{"formula": "180°-twisted SnSe2 bilayer with AbC AcB stacking", "case": "anion positions in capital letters, lowest atomic plane first", "xc": "optB86b-vdW", "remark": "not checked against measurements", "dipole potential step (upper vacuum relative to lower vacuum) [mV]": 30.0, "ω_shear (rigid layers) [cm^-1]": 18.4, "rigid-layer compressional mode frequency [cm^-1]": 26.9, "difference in mean electrostatic potential at the atomic sites (upper layer minus lower) [mV]": 34.7}
{"formula": "aqueous cleavage of the Si-H bond of Si(OSiH3)(SiH3)(OH)-H (a cluster model of silicon with oxygen) by HF2⁻", "case": "with 3 extra explicit water molecules and 1 M etchant, via an associative route", "xc": "DLPNO-CCSD(T)/CBS//B3LYP-D4 plus ωB97M-V/SMD solvation", "remark": "this method missed its lab check; the change with temperature is unreliable", "log10 of the Eyring rate constant per bond (s⁻¹) at 80 °C and 1 M etchant": 3.9}
{"formula": "N dangling bond (backed by three Ga) near the interface of Si3N4 on the polar faces of Al0.25Ga0.75N", "case": "0.9 Å into the Al0.25Ga0.75N from interface 2, the N face, (000-1), of Al0.25Ga0.75N against Si3N4, total charge 0, reaction: N• + H2 → N-H + H", "xc": "LC-ωPBE", "remark": "one path at one site in one model; the released atom ends up bonded, not free; not checked against measurements", "apparent reaction barrier measured from the isolated neutral dangling bond and gaseous H2 [eV]": 0.87, "final-state energy relative to the isolated neutral dangling bond and gas-phase H2 [eV]": -0.34, "total-energy change from separated reactants to separated products [eV]": -0.36}
{"formula": "amorphous In-Ga-Zn oxide (In:Ga:Zn = 4:2:3)", "case": "O atom (bonded to 2 In and 2 Zn; 3.59 Å from the defect) at an O vacancy holding one H (charge +1; as H on metal; the missing O was bonded to 1 In, 1 Ga and 1 Zn; nearest metals Ga at 1.8 Å, In at 2.1 Å, Zn at 2.4 Å, In at 3.2 Å and Zn at 3.3 Å)", "xc": "HSE06 on r²SCAN geometries", "remark": "such values missed their lab check; a learned potential made the glass", "oxygen-17 quadrupolar coupling C_Q [MHz]": 2.65}
{"formula": "gas-phase reaction MoO2Br2 + SiH3OH → MoO2(OSiH3)Br + HBr", "case": "second reactant: a molecular model of a lone silanol, in its smallest model; surface modeled: silica", "xc": "ωB97M-V//ωB97X-D3(BJ)", "remark": "not checked against measurements", "H(TS) − H(separated reactants) at 298 K on the singlet (S = 0) surface [kJ mol⁻¹]": 36.9}
{"formula": "WOCl4 adsorbed on Si-terminated tetragonal WSi2(112)", "xc": "detailed balance with unit sticking on rev-vdW-DF2", "remark": "this method missed its lab check on binding energies; some starts fell apart, so it may be short-lived", "log10 of the desorption rate constant in s⁻¹ at 200 °C": -6.5, "log10 of the desorption rate constant in s⁻¹ at 300 °C": -2.4, "log10 of the desorption rate constant in s⁻¹ at 400 °C": 0.5}
{"formula": "alpha-Al2O3", "sg": "R-3c", "case": "Hf on Al's site, net spin 0 μB at charge +1 and 1 μB at charge 0", "xc": "HSE06 hybrid DFT", "remark": "such energies were too low in their lab check", "vertical luminescence energy for conduction-band electron capture, initial defect charge +1 [eV]": 0.23, "vertical optical transition energy for electron ionization at q = 0 [eV]": 2.45, "vertical emission energy for radiative hole capture at charge state 0 [eV]": 5.66, "vertical photoionization energy for hole emission from charge state +1 [eV]": 7.88}
{"formula": "single Pt adatom on clean TaC(100)", "case": "no chemical reaction with the support", "xc": "GGA-PBEsol", "remark": "the same calculation in r2SCAN+rVV10 missed its lab check; the program warned about an electronic state", "adatom adsorption energy vs. free atom, sign chosen so that positive means bound [eV]": 5.40}
{"formula": "gas-phase dissociative electron attachment e⁻ + IrCp(chd) → IrCp⁻ + chd", "case": "chd: 1,3-cyclohexadiene", "xc": "r²SCAN-D4//ωB97X-D3(BJ)", "remark": "not checked against measurements", "0 K thermochemical threshold energy [eV]": 3.62}
{"formula": "diamond cubic Si", "sg": "Fd-3m", "case": "interstitial vanadium atom, charge 0, spin 5/2, about Td symmetry, nucleus: V with 10 Si at 2.49 to 2.73 Å, part of the defect and with the most spin", "xc": "DD-PBE0 on HSE06 geometries", "remark": "the ground state is unsure", "net unpaired spin inside the atomic Voronoi polyhedron [electrons]": 2.639}
{"formula": "amorphous In-Zn mixed oxide with a molar In-to-Zn ratio of 1:1", "case": "O atom (bonded to 3 In and 1 Zn; 2.77 Å from the defect) at interstitial H (charge -1; as H on metal; nearest metals In at 1.8 Å, In at 2.0 Å, In at 2.9 Å, In at 2.9 Å and In at 3.0 Å)", "xc": "r2SCAN meta-GGA", "remark": "such values missed their lab check; a learned potential made the glass; usually not the lowest form at this charge; the sign means little, as η is near 1", "oxygen-17 quadrupolar coupling C_Q [MHz]": 2.98, "electric-field-gradient (EFG) asymmetry η": 0.91}
{"formula": "otherwise H-passivated Si(110) surface", "case": "reaction Si2H6(g) → SiH3* + SiH3* (dissociative adsorption) at two bonded surface atoms (bare Ge and bare Ge), periodic surface cell, 1.25 nm²", "xc": "r²SCAN+rVV10", "R_Si–Ge (product, shorter of two bonds formed) [Å]": 2.39, "r(Si-Ge) of the longer of the two newly formed bonds in the final state [Å]": 2.40}